Task: estimate the rVV10 result for a neutral Cl vacancy (site 3 of 8) in W6PCl17 (Imm2) (24-atom cell) (remark: doubtful).
Answer: net spin magnetic moment per cell 0.500 μ_B and max. atomic spin moment m$_{s}$ 0.073 μ_B

Task: estimate the HISS+SOC result for BiSF (Pnma, No. 62).
Answer: electron effective mass m* 0.66 m_0

Task: estimate the GGA-PBEsol result for a gallium dopant on an aluminum site (GaAl) in alpha-yttrium trialuminide (1 of 18 replaced).
Answer: ΔE$_{sub}$ -0.21 eV

Q: What does HSE give for a strontium dopant on an yttrium site (SrY) in YB$_{2}$C$_{2}$ (I4/mcm, No. 140) (1 of 8 replaced) (remark: doubtful)?
A: The ΔE$_{sub}$ is 1.09 eV.

Q: What does GGA-PBEsol give for a nickel dopant on a silicon site (NiSi) (next to 1 Ir, 1 Si and 7 Y) in Y$_{2}$IrSi$_{2}$ (C2/m, No. 12) (1 of 12 replaced)?
A: The ΔE$_{sub}$ is 1.42 eV.

Task: estimate the r²SCAN+D4 result for Ba$_{4}$SbBiO (I4mm, No. 107).
Answer: average volume per atom 37.0 Å^3/atom

Task: estimate the r²SCAN result for a sodium dopant on a silver site (NaAg) in chalcopyrite silver aluminum selenide (1 of 10 replaced).
Answer: ΔE$_{sub}$ -1.82 eV

Task: estimate the HSE result for the (110) surface plane of Nb$_{2}$WMo (P4/mmm, No. 123) (4.5 Å thick film).
Answer: theoretical band-gap energy 0.00 eV

Task: estimate the HSE12s result for BaCu2Si (P63/mmc).
Answer: theoretical band-gap energy 0.00 eV

Q: What does HSE give for a neutral Te vacancy in CsCrTe2 (R-3m) (28-atom cell, from the pure elements) (remark: doubtful: it includes the strain energy of another functional's geometry)?
A: The E$_{f}$ is 1.83 eV.

Task: estimate the r²SCAN result for the neutral nitrogen self-interstitial (N$_{\mathrm{i}}$) in Ti$_{4}$MoC$_{4}$N (R$\bar{3}$m, No. 166) (40-atom supercell, referenced to the pure elements).
Answer: E$_{f}$ 3.87 eV

Task: estimate the SevenNet-l3i5 (machine-learned potential) result for a zirconium dopant on a hafnium site (ZrHf) (next to 4 C and 1 N) in Hf$_{8}$C$_{4}$N$_{3}$ (C2/m, No. 12) (1 of 16 replaced).
Answer: ΔE$_{sub}$ 0.26 eV

Task: estimate the MS1 result for Mn substituting for Sb in famatinite Cu3SbS4 (I-42m) (1 in 4) (remark: doubtful: it includes the strain energy of another functional's geometry).
Answer: ΔE$_{sub}$ -1.32 eV

Q: What does HSE give for the (111) surface plane of Nb$_{2}$Ru$_{6}$B (Fm$\bar{3}$m, No. 225) (13.6 Å thick film)?
A: The average DOS within approximately ±0.2 eV of the Fermi level is 0.463 states/eV per atom.

Task: estimate the r²SCAN result for Sr$_{2}$Cu (Pnma, No. 62).
Answer: heat of formation -0.04 eV/atom

Task: estimate the HSE result for V$_{6}$Cr$_{4}$MoIn (Immm, No. 71).
Answer: heat of formation 0.31 eV/atom